First-principles data

optB88-vdW//rev-vdW-DF2 predicts that the surface reaction CCHCHCCHCHC_ads → CCHCHCCHCC_ads + H_ads on single-crystal Rh(211) (remark: not checked against measurements) has an energy of reaction with all species adsorbed separately of 0.77 eV.
DFT-HSE06 predicts that a Si atom (bonded to 3 N at 1.76 to 1.84 Å; 1.4 Å from the defect's centre; 1.3 Å into the amorphous Si3N4 from the interface) at an O vacancy (charge 0; 0.4 Å into the amorphous Si3N4 from the interface) in a stack of SiO2-on-Si3N4 structure (remark: one small model of the interface) has a ground-state intrinsic atomic orbital charge q_IAO of Si of 1.08 e.
harmonic transition-state theory on RPBE//rev-vdW-DF2 predicts that the surface reaction (CH3)3CNH2_ads → (CH3)3CNH_ads + H_ads on single-crystal Mo(110) has a log10 of the forward rate constant in s⁻¹ at 200 °C of 4.7, a log10 of the forward rate constant in s⁻¹ at 300 °C of 6.1, a log10 of the forward rate constant in s⁻¹ at 400 °C of 7.1, a log10 of the reverse reaction rate per site in s⁻¹ at unit coverages and 300 °C of 0.5 and a log10 of the probability of reaction per surface impingement from the gas at 300 °C of -8.1.
CCSD(T)//ωB97X-D3(BJ) gives gaseous SiHF2I (name: difluoroiodosilane) an ionization energy without geometry relaxation of 10.43 eV and a first adiabatic ionization energy of 10.00 eV.
r2SCAN+rVV10 predicts that polar orthorhombic (Pca21) ZrO2 with Gd on 6.25% of the cation sites, Sc on 6.25% of the cation sites and compensating vacancies on 3.12% of the O sites (stress-free, one quasi-random Zr28Gd2Sc2O62 cell) (remark: a more distorted form of the stress-free polar phase is lower) has a direction-averaged clamped-strain static permittivity of 26.4, a static dielectric constant along the long a axis at fixed strain of 21.5, a constant-strain static dielectric constant, b-axis component of 25.7 and a static dielectric tensor component ε33 at fixed strain, with 3 along the polar axis c of 31.9.
RPBE-D3//r2SCAN+rVV10 gives SiH3(NiPr2) adsorbed on Cl-terminated Ge(100)-(2×1) with one Cl per dimer atom (molecular adsorption, coverage 0.78 nm⁻²) (remark: not checked against measurements; at best metastable, as a reacted form is lower in r2SCAN+rVV10) an adsorption energy E_ads (negative = exothermic) of -0.39 eV.
r2SCAN+rVV10 predicts that SiHMe3 adsorbed on bare CoSi2(111), ending in a Si-Co-Si trilayer (molecular adsorption, coverage 0.91 nm⁻²) (remark: at best metastable, as a reacted form is lower in r2SCAN+rVV10) has a closest bonding distance of adsorbate H to surface Si of 1.72 Å, a largest Si-H bond length change, adsorbed minus free molecule of 0.070 Å and a largest Si-C bond length change, adsorbed minus free molecule of -0.016 Å.
DFT-r2SCAN gives the F_{O} defect in rhombohedral lead zirconate titanate 50/50 (space group R3m) (Wyckoff 9b, coordination shell 1 × Ti and 1 × Zr, mean distance 2.05 Å) a shortest F–Ti separation, defect charge +1 of 2.12 Å, a F dopant offset from the lattice site at q = +1 of 0.08 Å, a shortest F–Ti separation, defect charge 0 of 2.08 Å and a F dopant offset from the lattice site at q = 0 of 0.11 Å.
DD-RSH-CAM gives the La_{Y} defect in monoclinic Al3YN4 (space group Cm) (alloy with an ordered atomic arrangement) a ZPL energy for electron capture by the +1 charge state of 3.27 eV, a Franck–Condon relaxation energy on electron trapping by the +1 charge state of 0.78 eV, a mean phonon energy of the q → q − 1 electron-capture transition with q = +1 of 68 meV, a lower-bound Huang-Rhys factor for capture of an electron by the defect with charge +1 of 11.5, a classical activation energy for non-radiative electron capture by a centre of charge +1 of 1.98 eV and a peak photon energy emitted if electron capture by the +1 charge state is radiative of 2.49 eV.
r2SCAN-D4/SMD//B3LYP-D4 gives Si-N bond breaking in silicon oxynitride (modeled by the cluster Si(OSiH3)(NH2)2-NHSiH3) by H2O with assistance from H3PO4 in aqueous solution (associative pathway, 3 additional explicit waters, etchant concentration 1 mol/L) (remark: this method missed its lab check) a Gibbs free energy of intermediate 7 (adduct) relative to the separated reactants at 25 °C of -19.6 kJ/mol, a Gibbs energy of the eighth transition state relative to the separated reactants (Si-N breaks, 25 °C) of 0.4 kJ/mol and a relative Gibbs energy of the post-reaction complex (25 °C, separated reactants as zero) of -82.9 kJ/mol.
DFT-PBEsol gives the (10-14)[1-210] symmetric tilt grain boundary in hcp Ru (remark: not checked against measurements) a separation energy of 5.02 J/m^2.
PBEsol on HSE06 geometries predicts that Si on Ga's site next to a vacancy of Zn in InGaZnO4 (space group P2/m) (Ga and Zn ordered in rows, charge 0, spin 1/2, about C1 symmetry, nucleus: Si with 4 O at 1.62 to 1.68 Å, part of the defect, 5.26 Å from the atom with the most spin) (remark: this charge is never the stable one) has a local spin population from Voronoi analysis of 0.000 electrons.
rev-vdW-DF2 predicts that O in place of one Si atom in the top plane of the Ni/Si-terminated NiSi(111) surface (axes b < a < c, O relaxes off the site) (remark: this method missed its lab check on pure metals; reference state: a whole plane shifted sideways, so it may depend on the slab's size) has a segregation energy E_seg with respect to the same type of site at a depth of 4.9 Å (negative if this site is favoured) of -2.56 eV.
HISS gives interstitial H near the interface of HfO2/SiO2 on Si0.5Ge0.5(001) strained to Si (3.0 Å into the amorphous SiO2 from interface 2, the first interface of SiO2 with HfO2, bonded to 1 O at charge +1, bonded to 1 Si at charge -1) (remark: one site in one model; one charge is only metastable; a lower state of another sort isn't counted; the same calculation in HSE06 missed its lab check) an energy of the +1/-1 transition level relative to the valence-band edge of Si0.5Ge0.5 of -0.22 eV.
LC-ωPBE-D3(BJ)/SMD//B3LYP-D4 predicts that the aqueous cleavage of the Si-O bond of Si(OH)2-O in the ring Si(OH)2O(Si(OH)2O) (a cluster model of strained SiO2) by water (helped by H3PO4) (associative pathway, 3 additional explicit waters, etchant concentration 1 mol/L) (remark: this method missed its lab check; in ωB97M-V/SMD it lies below a neighboring minimum, so is no barrier from that side) has a ΔG of TS2 vs. separated reactants (H transfer, 25 °C) of 14.2 kJ/mol and a ΔG(TS3, Si–O cleavage + H transfer) vs. separated reactants at 25 °C of 11.5 kJ/mol.
r2SCAN ΔSCF on r2SCAN+rVV10 geometries predicts that a surface Si atom (bonded to O and Si, and to F and Cl of the adsorbate; 0.6 Å above the adsorbate-free surface's top heavy atom) beside reacted ClF3 (split into Cl (on Si) and 3 × F (on Si)) on Si(100)-(2×1) slab with one OH at the same end of every dimer in a row and one H at the opposite end (adsorption density 0.85 nm⁻²) (remark: other products may be lower) has an EB(Si 2p3/2) (adsorbate-free surface E_vac = 0, calibrated to one experimental line) of 106.85 eV, a ΔBE(Si 2p3/2) vs. the substrate peak of 3.28 eV, a Si 2p3/2 core-level shift excluding final-state screening, relative to the same line of the substrate of 1.75 eV and a screening component of the substrate-referenced silicon 2p3/2 binding-energy shift of 1.53 eV.
DFT-r2SCAN gives an O atom (of a hydroxyl; neighbours In at 2.20 Å (which has 5 O), Zn at 2.27 Å (4 O), In at 2.49 Å (6 O); H at 0.977 Å; 0.98 Å from the defect) at interstitial H (charge +1; as a hydroxyl; nearest metals Zn at 2.6 Å, In at 2.6 Å, In at 2.6 Å, Zn at 3.0 Å and Ga at 3.0 Å) in a-In–Ga–Zn–O with cation ratio In:Ga:Zn = 2:1:1 (remark: such values missed their lab check; a learned potential made the glass; the sign means little, as η is near 1) a C_Q(¹⁷O) of 5.77 MHz and an asymmetry ηQ of the quadrupole coupling tensor of 0.90.
LC-ωPBE-D3(BJ)/SMD//B3LYP-D4 gives the aqueous reaction HOCl + Si(OH)(SiH3)3 → HCl + Si(OH)(SiH3)2(OSiH3) (undissociated molecules at 1 mol/L in pure water, no explicit solvent) (remark: checked against only a few measurements) a change in Gibbs energy on reaction at 25 °C of -425.1 kJ/mol.
HSE06 ΔSCF on r2SCAN+rVV10 geometries predicts that a Si atom (in SiH2; bonded to 2 H, and to Si and Ge of the surface) of reacted SiH2 (inserted into a surface Ge-Si bond) on Si0.5Ge0.5(100)-(2×1), with one H on each dimer atom (coverage 0.82 per nm²) (remark: its lab check passed, but had no case like this; one random arrangement of the alloy; other products may be lower) has an EB(Si 2p3/2) (adsorbate-free surface E_vac = 0, calibrated to one experimental line) of 104.48 eV and a ΔBE(Si 2p3/2) vs. the substrate peak of 0.48 eV.
rev-vdW-DF2 gives the dissociation of adsorbed SiI3N(CH3)2 into adsorbed N(CH3)2 and SiI3 on the Si-terminated Mo3Si(110) surface (remark: this method missed its lab check) an energy of the activated complex relative to the reactant in the gas phase of -1.23 eV.
transition-state theory on rev-vdW-DF2 on r2SCAN+rVV10 geometries gives one triplet O2 molecule in methyl-terminated OSG (SiCOH) with Me/Si ≈ 0.67 (Si27C18O45H54 cell) (remark: not checked against measurements; the glass is a bond-switching model; the search can miss sites where the gas takes an electron or reacts; uncertain by an order of magnitude or more; a real film may be far more permeable; in some cells what the saddle joins is unconfirmed, or the top is approximate, as no saddle converged, or the gas only turns or shifts at the saddle) a log10 of the permeability coefficient in mol/(m·s·Pa) at infinite dilution and 25 °C, median over 5 simulation cells of -18.0, a log10 of the permeability coefficient in mol/(m·s·Pa) at infinite dilution and 200 °C, median over 5 simulation cells of -16.6 and a log10 of the permeability coefficient in mol/(m·s·Pa) at infinite dilution and 400 °C, median over 5 simulation cells of -15.8.
RPBE//rev-vdW-DF2 predicts that the reaction CH3NCH2* → CH3NCH* + H* on Co/Si-terminated CoSi(100) (remark: not checked against measurements) has an energy of reaction with all species adsorbed separately of 0.17 eV.
DFT-r2SCAN predicts that an O vacancy near the interface of amorphous Al2O3 on amorphous SiO2 (0.6 Å into the amorphous Al2O3 from interface 1, total charge +2, reaction: H in the O vacancy + H on a nearby anion → the vacancy + H2) (remark: one path at one site in one model; the H2 is bound to the site; not checked against measurements) has a forward barrier height of 0.94 eV, an Ea,rev of 0.15 eV and a reaction energy ΔEr (EFS − EIS) of 0.79 eV.
HSE06 on r2SCAN+rVV10 geometries predicts that an antiparallel bilayer of WS2 in AbA CbC stacking (sites lettered from the bottom, anions in capitals) (remark: not checked against measurements) has a theoretical band gap Eg of 1.97 eV.
ωB97M-V//ωB97X-D3(BJ) predicts that SiFClBr⁻(g) → SiFBr⁻(g) + Cl(g) (remark: not checked against measurements) has a D(0 K) of 4.81 eV.
DFT-HSE06 gives the V_{Al} defect in theta-aluminium oxide (charge -1, spin 1, on the Al site with 4 O at a mean 1.77 Å, about C2h symmetry, nucleus: Al with 4 O at 1.75 to 1.80 Å, 4.33 Å from the atom with the most spin, mean of 4 alike) a ²⁷Al nuclear quadrupole coupling constant (NQCC) of 5.60 MHz, an asymmetry of the EFG tensor of 0.70 and a local spin population from Voronoi analysis of 0.000 electrons.
RPBE//rev-vdW-DF2 predicts that a (001)-oriented surface of orthorhombic dinickel silicide (space group Pnma) (outer planes as cut: Ni/Ni/Si/Ni at depths of 0.0/0.7/1.3/1.7 Å, axes: 5.0 × 3.7 × 7.0 Å) (remark: not checked against measurements) has a work function of 4.50 eV. In experiments on Ni2Si (Pnma), the work function is 4.79 eV (polycrystal).
r2SCAN+rVV10 gives HBr adsorbate on non-crystalline SiO2 with an areal density of 4.1 Si-CH3 groups per nm² (molecular adsorption, coverage 0.69 nm⁻²) (remark: not checked against measurements; one small patch, and a learned potential made the glass) an adsorption energy E_ads (negative = exothermic) of -0.37 eV.
detailed balance with unit sticking on r2SCAN+rVV10//rev-vdW-DF2 predicts that Al(N(CH3)2)2I adsorbed on the Al-terminated γ-TiAl(110) surface (remark: the same calculation in rev-vdW-DF2 missed its lab check on binding energies; the slab's lower magnetic state isn't used) has a log10 of the thermal desorption rate constant k_des in s⁻¹ at 200 °C of -12.0, a log10 of the thermal desorption rate constant k_des in s⁻¹ at 300 °C of -6.4 and a log10 of the thermal desorption rate constant k_des in s⁻¹ at 400 °C of -2.5.
r2SCAN+rVV10 gives the reaction MoO2Cl2 → MoO2Cl* + Cl* (dissociative adsorption) on bare bixbyite In2O3(111) (surface supercell of 1.78 nm²) (remark: not checked against measurements) an E_ads of the unreacted molecule (negative = bound) of -1.88 eV, a reaction energy ΔE, separated reactants → product of -2.72 eV and an energy of reaction from isolated reactants to product, at the best site identified of -3.22 eV.
HSE06 ΔSCF on r2SCAN geometries predicts that an In atom (neighbours O at 2.14, 2.16, 2.16, 2.23 and 2.27 Å; H at 1.92 Å; nearest metal Zn at 3.08 Å; 1.92 Å from the defect) at an O vacancy holding one H (charge -1; as H on metal; the missing O was bonded to 2 In and 2 Zn; nearest metals Zn at 2.0 Å, In at 2.1 Å, In at 2.3 Å, Zn at 2.4 Å and Ga at 2.7 Å) in a-In–Ga–Zn–O with cation ratio In:Ga:Zn = 2:1:2 (remark: not checked against measurements; a learned potential made the glass; it may ionize in a larger cell; metals trap two of the electrons, and in HSE06 such forms are almost never as stable as charge +1; without the cell's charged background, about 0.2 eV higher per unit of positive charge) has an EB(In 3d) − ⟨EB(In 3d, defect-free film)⟩ of 0.20 eV.
harmonic transition-state theory on r2SCAN+rVV10//rev-vdW-DF2 predicts that the dissociation of SiI3OC(CH3)(CHC(CH3)(O))* into SiI2OC(CH3)(CHC(CH3)(O))* and I* on Si-terminated RhSi(011) (MnP structure, b < a < c setting) (remark: the same calculation in rev-vdW-DF2 missed its lab check on barriers; a lower, chelated state may have been missed) has a log10 of the forward rate constant in s⁻¹ at 200 °C of 7.7, a log10 of the forward rate constant in s⁻¹ at 300 °C of 8.7 and a log10 of the forward rate constant in s⁻¹ at 400 °C of 9.4.